| compound | symmetry | system | theory | remark | result |
|---|---|---|---|---|---|
| molybdenite (MoS2) | P63/mmc, no. 194 | Cl-Ta pair (Cl_S–Ta_Mo), 2H polytype, at the measured lattice, charge 0, atom: Mo with 5 S at 2.39 to 2.41 Å and 1 Cl at 2.47 Å, 2.5 Å from the defect | PBEsol ΔSCF on r2SCAN geometries | such values missed their lab check, which had only other elements | binding-energy shift of the Mo 3d photoemission peak from its position in the defect-free material 0.10 eV |
| amorphous HfO2 on monolayer MoS2 | - | Mo atom (bonded to 5 S at 2.36 to 2.40 Å and 1 Cl at 2.81 Å; bonded to the added Cl; 3.0 Å into the monolayer MoS2 from the other interface) at Cl on S's site with added H (charge 0; spin moment 2 μB; 0.5 Å into the monolayer MoS2 from the interface) in a stack | r2SCAN ΔSCF on HSE06+D3(BJ) geometries | atoms' shifts narrowly missed their lab check; one small model of the interface; the mean of any spin-split line | ΔE_B(Mo 3d) relative to the same atom in the defect-free system -0.73 eV |